{"compound": "scandium dioxide", "space_group": "C2/m", "method": "DD-r²SCANH", "theoretical E_gap [eV]": 6.15}